Computed values

Calculations on CdSrCs₂I₆ (I4/m, No. 87) (temperature: 300) with Boltzmann equation in r²SCAN+rVV10 yield a mean width of the phonons, as a share of their frequency, at 300 K by the Boltzmann equation in r2SCAN of 25.90 %.